DFT (r2SCAN) predicts that Bi on Si's site in beta-Si3N4 (P63/m) (in its lowest form at each charge) (remark: not checked against measurements) has a transition level above valence band (+1/-1) of 1.27 eV, a pressure coefficient of the transition level's height above the valence band (+1/-1) of -9 meV/GPa and a pressure coefficient of the transition level's depth below the conduction band (+1/-1) of 23 meV/GPa.